Compound, Symmetry, Functional, Electronic density of states N(E_F) with SO coupling [per eV per atom]
Zr-Ir-Pd compound Zr₆Ir₅Pd, P2/m, DFT (r2SCAN), 0.67